Q: What does PET-OMat-S (machine-learned potential) give for In4AlNP4 (R3m, rhombohedral)?
A: The formation energy is -0.10 eV per atom.

Task: estimate the DFT-PBE result for ZnCdTe2 (P-4m2, tetragonal).
Answer: lowest optical phonon at the zone centre (negative if imaginary) 45.90 cm⁻¹

Q: What does r²SCAN+rVV10 give for Pd3In2PCl (R3m) (at 7.5 GPa)?
A: The density of states within about 0.2 eV of the Fermi level is 0.330 states/eV per atom.

Q: What does WC give for a freestanding sheet of FeCrO4?
A: The density of states within about 0.2 eV of the Fermi level is 1.054 states/eV per atom, the spin polarisation near the Fermi level is -20.93 % and the largest spin moment on one atom is 1.824 μB.

Task: estimate the DFT-r2SCAN result for CaZn2 (P6/mmm) (+2% biaxial strain in the (0001) plane).
Answer: volume 21.6 Å³ per atom

Q: What does PET-OMat-S (machine-learned potential) give for Ta3VSe16I2 (F222, orthorhombic)?
A: The formation energy is -0.52 eV per atom.

Task: estimate the MACE-MPA-0 (machine-learned potential) result for fcc Pd.
Answer: shear modulus (Hill average) 46.28 GPa, Young's modulus (Hill average) 125.1 GPa, elastic constant C11 170.7 GPa, elastic constant C12 125.5 GPa and elastic constant C44 74.48 GPa
As measured, it has a shear modulus of 44.1 GPa (polycrystal, 293 K), a Young's modulus of 123 GPa (polycrystal, 293 K), a C11 of 227 GPa (fcc, 300 K), a C12 of 176 GPa (cubic, single crystal) and a C44 of 72 GPa (single crystal).

Task: estimate the DFT-r2SCAN result for Gd2SeP (R-3m, rhombohedral) ((0001) biaxial strain, ε∥ = +1.5%, ε⊥ = 0) (remark: doubtful).
Answer: density of states within about 0.2 eV of the Fermi level 0.376 states/eV per atom